Calculated properties

crystal; symmetry; functional; mass density [g cm⁻³]; E_compound − E_competing phases [meV/atom]; E_coh per atom [eV per atom]; DOS at the Fermi level [per eV per atom]; lab value
rock-salt InSb; Fm-3m; r²SCAN; 6.96; 196; 2.52; 0.61; "InSb (F-43m): cohesive energy 128.5 kcal/mol; InSb (zincblende, F-43m): density 5780 kg/m³ (298 K)"